Calculated properties

DFT (r2SCAN) run on sulfur-containing Σ = 3 (112)[1-10] symmetrical tilt boundary in face-centred cubic Cu, 1.6 solute atoms per nm² (remark: this method missed its lab check) finished: energy change on moving the solute from its most stable bulk Cu site to the most stable segregation site (negative if bound) = -0.50 eV